First-principles data

formula, space group, system, theory, remark, result, experiment
Y₂Sr₂CP₂, "P4/mmm, No. 123", -, r2SCAN, -, mean atomic volume 28.8 A^3/atom, -
CoMn₂Si₃, "Pnma, No. 62", -, r2SCAN, -, theoretical band gap 0.00 eV, -
monoclinic molybdenum dioxide, -, -, r2SCANh, -, mass per unit volume 6.47 g/cm^3; E_hull (compound itself excluded from the hull) -96 meV/atom, density = 6.44 g/cm³ (monoclinic)
magnesium nitride (Mg₃N₂), "R3̄m, No. 166", -, r2SCAN, -, mean atomic volume 14.5 A^3/atom, -
CuGa2VN4, I-42m, -, r2SCAN, -, mean atomic volume 11.2 A^3/atom, -
IrSnO₄, "Cmmm, No. 65", -, r2SCAN+rVV10, -, highest magnetic moment on any atom 0.42 Bohr magnetons; magnetization 0.00 T; Fermi-level spin polarization magnitude 0.00 %; energy of the lowest non-ferromagnetic order relative to the ferromagnetic state -7 meV per magnetic atom, -
ZrMnGeN₃, "Pm, No. 6", -, r2SCAN, -, highest magnetic moment on any atom 3.90 Bohr magnetons; magnetization 0.00 T; Fermi-level spin polarization magnitude 0.00 %; energy of the lowest non-ferromagnetic order relative to the ferromagnetic state -280 meV per magnetic atom, -
Na2Ni2(SO4)3, C2/c, -, r2SCAN+U, -, highest magnetic moment on any atom 1.74 Bohr magnetons; magnetization 0.00 T; energy of the lowest non-ferromagnetic order relative to the ferromagnetic state -4 meV per magnetic atom, -
Zn₃Mn₂V₅, "Pmm2, No. 25", -, r2SCAN, the magnetic order is undecided, magnetic moment per atom 0.04 μB per atom, -
Co₆Cu₃Se₈, "P4̄m2, No. 115", -, r2SCAN, -, mass per unit volume 5.83 g/cm^3; cohesive energy Ec 3.76 eV atom⁻¹; DOS(EF) 0.388 per eV per atom, -
IrMg₃O₅, "Pmmm, No. 47", -, r2SCAN, -, mean atomic volume 10.6 A^3/atom, -
platinum(III) oxide (Pt₂O₃), "R3̄m, No. 166", -, r2SCAN, -, mean atomic volume 12.6 A^3/atom, -
Li7Zr2O9, Cm, -, r2SCAN+rVV10, -, mass per unit volume 3.65 g/cm^3; E_hull (compound itself excluded from the hull) 52 meV/atom; cohesive energy Ec 5.18 eV atom⁻¹, -
thorium monocarbide (ThC), "P6̄2m, No. 189", -, r2SCAN, -, ΔEf -0.08 eV atom⁻¹, "ThC (cubic, Fm-3m): formation enthalpy = -126.4 kJ/mol (298 K)"
CrPdSe₃, "P3̄1m, No. 162", -, HSE06+D3, -, ΔEf -0.61 eV atom⁻¹, -
MoTaRhO₇, "P2₁, No. 4", -, r2SCAN+rVV10, -, mean atomic volume 11.3 A^3/atom, -
Li2Be4SiP2, I4/mmm, (001) surface, r2SCAN, -, valence band maximum below the vacuum level 2.64 eV, -
Hf₇Si, "P2₁/m, No. 11", -, r2SCAN, -, mean atomic volume 21.1 A^3/atom, -
TaTiC, "P3m1, No. 156", -, r2SCAN, the magnetic order is undecided, magnetic moment per atom 0.17 μB per atom, -
K2TiSe3, Cmc21, -, "r2SCAN, an upper bound", -, polar well depth 0.0 meV/atom; barrier height ΔE for switching the polarization from +P to −P 0.0 meV/atom, -
TiHfSbTe₆, "P312, No. 149", spin polarization neglected, r2SCAN+rVV10, -, mass per unit volume 6.70 g/cm^3; cohesive energy Ec 3.86 eV atom⁻¹; DOS(EF) 0.428 per eV per atom, -
ThMn2B2, I4/mmm, (116) surface, r2SCAN, perhaps lowered by a distortion, surface energy per unit area 1.89 J/m², -
CuHfF2, P-4, -, r2SCAN, -, mass per unit volume 8.77 g/cm^3; E_hull (compound itself excluded from the hull) 137 meV/atom; cohesive energy Ec 5.48 eV atom⁻¹; DOS(EF) 0.32 per eV per atom, -
Mg₁₄AlCr₃O₄₈C₁₄, "R3, No. 146", -, r2SCAN, the magnetic order is undecided, highest magnetic moment on any atom 2.32 Bohr magnetons; energy of the lowest non-ferromagnetic order relative to the ferromagnetic state -29 meV per magnetic atom, -
Cu₅Si₃, "P3̄, No. 147", -, r2SCAN, -, mass per unit volume 6.17 g/cm^3; E_hull (compound itself excluded from the hull) 38 meV/atom; cohesive energy Ec 4.21 eV atom⁻¹; DOS(EF) 0.17 per eV per atom, -
Ca13Zr6O18, R-3, -, r2SCAN, -, mean atomic volume 13.5 A^3/atom, -
Mg₂BaO₃, "Immm, No. 71", -, r2SCAN, -, magnetic moment per atom 0.00 μB per atom, -
Ni3TiO5, R-3m, -, r2SCAN+U, the magnetic order is undecided, energy of the lowest non-ferromagnetic order relative to the ferromagnetic state -51 meV per magnetic atom, -
IrIBr2, C2/m, no spin, r2SCAN+rVV10, -, ΔEf -0.31 eV atom⁻¹, -
LaHfSbO6, R-3m, -, r2SCAN+rVV10, -, magnetic moment per atom 0.00 μB per atom, -
Co₂CrNb, "F4̄3m, No. 216", -, r2SCAN, -, mass per unit volume 8.36 g/cm^3; E_hull (compound itself excluded from the hull) 241 meV/atom; cohesive energy Ec 4.67 eV atom⁻¹; DOS(EF) 0.58 per eV per atom, -
orthorhombic MoCaO₃, -, "bands: r2scan, kelvin: 600", r2SCAN+DMFT on the frontier bands at 600 K, -, instantaneous on-site magnetic moment along a single axis from dynamical mean-field theory applied to the frontier bands 1.64 Bohr magnetons, -